Computed values

Task: estimate the rev-vdW-DF2 result for Pt(CH2CHCH2)2 on the Si-terminated PtSi(011) surface (axes b < a < c) with a precoverage of 15.8 Si per nm² (cell cross-section 1.58 nm^2) (remark: this method missed its lab check on clean surfaces; the surface itself rearranges; the search may have missed a lower arrangement of the layer).
Answer: E_ads (negative if bound) -2.95 eV

Q: What does rev-vdW-DF2 give for CO2* on CO-precovered Ir(211), 9.1 CO nm⁻² (cell cross-section 1.09 nm^2) (remark: this method missed its lab check on clean surfaces)?
A: The E_ads (negative if bound) is -0.18 eV.

Task: estimate the RPBE-D3//r2SCAN+rVV10 result for SiH2Cl2 on AlN(10-10) with every top Al capped by one OH and every top N capped by one H (molecular adsorption, coverage 1.08 nm⁻²) (remark: not checked against measurements; the surface is metastable, as it has a lower form).
Answer: adsorption energy E_ads (negative = exothermic) -0.33 eV

Task: estimate the RPBE//rev-vdW-DF2 result for N2* on CH3-precovered Ru(0001), 5.9 CH3 nm⁻² (cell cross-section 1.02 nm^2) (remark: the same calculation in rev-vdW-DF2 missed its lab check on clean surfaces).
Answer: E_ads (negative if bound) -0.41 eV and adsorption energy penalty vs. the clean surface (positive = weaker binding) -0.10 eV

Q: What does ωB97M-V//r2SCAN+rVV10 give for CoCp2 adsorbed on fluorinated bixbyite Y2O3(111), with 3.1 bridging F per nm² (coverage 0.52 per nm², intact) (remark: not checked against measurements)?
A: The adsorption energy E_ads (negative = exothermic) is -1.29 eV.

Task: estimate the optB88-vdW//rev-vdW-DF2 result for CH2CNH adsorbed on Al/Ru-terminated RuAl(110) (remark: the same calculation in rev-vdW-DF2 missed its lab check).
Answer: E_ads (negative if bound) -2.49 eV and formation energy E_f with respect to gaseous CH4, NH3 and H2 1.74 eV

Task: estimate the RPBE//rev-vdW-DF2 result for extra I atom on NiSi(111) (Ni/Si termination) at a pre-existing I coverage of 5.2 nm⁻² (cell cross-section 1.16 nm^2) (remark: the same calculation in rev-vdW-DF2 missed its lab check on clean surfaces; the layer rearranges into a higher form than its reference, and a lower one may exist).
Answer: E_ads (negative if bound) -0.97 eV and adsorption energy penalty vs. the clean surface (positive = weaker binding) 1.36 eV

Task: estimate the r2SCAN+rVV10 result for Zr(NEtMe)4 adsorbed on bare Al(111) (coverage 0.69 per nm², intact) (remark: this method missed its lab check).
Answer: adsorption energy E_ads (negative = exothermic) -1.71 eV

Task: estimate the rev-vdW-DF2 result for Al(EtCp)(CH3)2 adsorbed on Al-terminated NiAl(100) (remark: this method missed its lab check; an adsorbate's ring lies on the surface, and has nearly left its metal).
Answer: E_ads (negative if bound) -2.85 eV and formation energy referenced to solid Al and gas-phase CH4 and H2 5.35 eV

Task: estimate the r2SCAN+rVV10 result for SiH(NMe2)3 adsorbed on a free monolayer of WS2 (molecular adsorption, coverage 0.72 nm⁻²) (remark: not checked against measurements).
Answer: adsorption energy E_ads (negative = exothermic) -0.59 eV

Q: What does rev-vdW-DF2 give for CH3CH2I adsorbed on Mo(110) with an Cl precoverage of 8.9 nm⁻² (cell cross-section 1.12 nm^2) (remark: this method missed its lab check on clean surfaces)?
A: The E_ads (negative if bound) is -0.32 eV.

Q: What does RPBE//rev-vdW-DF2 give for ScI3 adsorbed on Al/Sc-terminated Al3Sc(111) precovered with 10.3 Sc per nm² (1.16 nm² cell) (remark: the same calculation in rev-vdW-DF2 missed its lab check on clean surfaces; an adsorbed state may be short-lived; it may split as it lands)?
A: The E_ads (negative if bound) is -3.40 eV and the adsorption energy penalty vs. the clean surface (positive = weaker binding) is -1.19 eV.

Task: estimate the RPBE//rev-vdW-DF2 result for I adatom on Rh(111) precovered with 3.0 CH2CHCH2 per nm² (cell cross-section 1.01 nm^2) (remark: the same calculation in rev-vdW-DF2 missed its lab check on clean surfaces).
Answer: E_ads (negative if bound) -2.26 eV and adsorption energy penalty vs. the clean surface (positive = weaker binding) 0.39 eV

Q: What does r2SCAN+rVV10 give for SiMe3(NMe2) adsorbed on amorphous Ta2O5 with 4.7 OH per nm² (molecular adsorption, coverage 0.79 nm⁻²) (remark: not checked against measurements; one small patch, and a learned potential made the glass; the surface is metastable, as it has a lower form; at best metastable, as a reacted form is lower in r2SCAN+rVV10)?
A: The adsorption energy E_ads (negative = exothermic) is -1.34 eV.

Task: estimate the RPBE-D3//r2SCAN+rVV10 result for InMe3 adsorbed on GaN(10-10), with one F on each top Ga and one H on each top N (coverage 1.01 per nm², intact) (remark: not checked against measurements; at best metastable, as a reacted form is lower in r2SCAN+rVV10).
Answer: adsorption energy E_ads (negative = exothermic) -0.68 eV

Q: What does RPBE//rev-vdW-DF2 give for TiF4 on aluminum-terminated γ-TiAl(110) with a pre-existing fluorine coverage of 17.5 atoms per nm² (cell cross-section 1.37 nm^2) (remark: the same calculation in rev-vdW-DF2 missed its lab check on clean surfaces; the surface itself rearranges; the layer rearranges into a lower form than its reference; an adsorbed state may be short-lived; the layer has a lower arrangement that the search missed; the search may have missed a lower arrangement of the layer; may include a further rebuilding of the surface)?
A: The E_ads (negative if bound) is 0.16 eV.

Task: estimate the rev-vdW-DF2//r2SCAN+rVV10 result for dicobalt hexacarbonyl tert-butylacetylene adsorbed on bare Si(100), with buckled dimers (p(2×2)) (coverage 0.42 per nm², intact) (remark: the same calculation in r2SCAN+rVV10 missed its lab check; partly dissociated, with a bond stretched by over 18%).
Answer: adsorption energy E_ads (negative = exothermic) -3.19 eV

Q: What does ωB97M-V//r2SCAN+rVV10 give for H2O2 adsorbate on a clean In0.5Ga0.5As(110) substrate (molecular adsorption, coverage 0.69 nm⁻²) (remark: the same calculation in r2SCAN+rVV10 missed its lab check; the alloy is an ordered stand-in; at best metastable, as a reacted form is lower in r2SCAN+rVV10)?
A: The adsorption energy E_ads (negative = exothermic) is -0.83 eV.

Q: What does ωB97M-V//r2SCAN+rVV10 give for Sn(NMe2)4 adsorbed on bare β-Si3N4(0001) (molecular adsorption, coverage 0.67 nm⁻²) (remark: not checked against measurements; the surface is metastable, as it has a lower form)?
A: The adsorption energy E_ads (negative = exothermic) is -5.86 eV.

Task: estimate the r2SCAN+rVV10 result for Mo(CO)6 on the rutile SnO2 (110) surface, bare (molecular adsorption, coverage 0.78 nm⁻²) (remark: not checked against measurements; depends on the slab's thickness).
Answer: adsorption energy E_ads (negative = exothermic) -1.15 eV

Q: What does r2SCAN+rVV10//rev-vdW-DF2 give for WBr5 on Si-terminated tetragonal WSi2(112) in the presence of preadsorbed hydrogen (7.2 × 10¹⁴ atoms/cm²) (cell cross-section 1.24 nm^2) (remark: the same calculation in rev-vdW-DF2 missed its lab check on clean surfaces; the layer rearranges into a higher form than its reference, and a lower one may exist)?
A: The E_ads (negative if bound) is -1.86 eV and the adsorption energy penalty vs. the clean surface (positive = weaker binding) is 1.90 eV.

Q: What does rev-vdW-DF2 give for MoCl5 on Si-terminated Mo3Si(110) with 8.9 preadsorbed Si atoms per nm² (cell cross-section 1.35 nm^2) (remark: this method missed its lab check on clean surfaces; it may split as it lands)?
A: The E_ads (negative if bound) is -2.80 eV and the adsorption energy penalty vs. the clean surface (positive = weaker binding) is 0.92 eV.

Q: What does rev-vdW-DF2 give for Ru(CO)4 adsorbed on Ru/Si-terminated CsCl-type RuSi(110) precovered with 16.5 Ru per nm² (0.97 nm² cell) (remark: this method missed its lab check on clean surfaces; the program warned about an electronic state; an adsorbed state may be short-lived; it may split as it lands)?
A: The E_ads (negative if bound) is -5.41 eV.

Task: estimate the rev-vdW-DF2 result for MoCl5 adsorbed on the clean Ta(110) surface (molecular adsorption, coverage 0.81 nm⁻²) (remark: the same calculation in r2SCAN+rVV10 missed its lab check; at best metastable, as a reacted form is lower in r2SCAN+rVV10).
Answer: adsorption energy E_ads (negative = exothermic) -7.80 eV